| Crystal | Symmetry | Case | Theory | Remark | Result | expt. |
|---|---|---|---|---|---|---|
| NiNaKF4 | I4mm | -2% uniaxial strain along [110] | PW91 | - | largest spin moment on one atom 1.688 μB | - |
| GaInN2 | Cm | +3% uniaxial strain along [100], other dimensions held | RPBE | doubtful: the gap is so narrow that the bands may be inverted | hole mass (harmonic mean over directions) 0.098 m_e | - |
| C15 V2Ta | Fd-3m | - | r²SCAN | - | density 10.49 g/cm³; mean distance to the nearest neighbour 2.655 Å; lattice constant a 7.101 Å; mean distance from the Ta site to its 16 nearest neighbours 2.976 Å | a = 7.16 Å (MgCu2 type, neutron diffraction) |
| GeSiN2O | Cm | - | PBEsol+D3(BJ) | - | theoretical band gap 3.70 eV | - |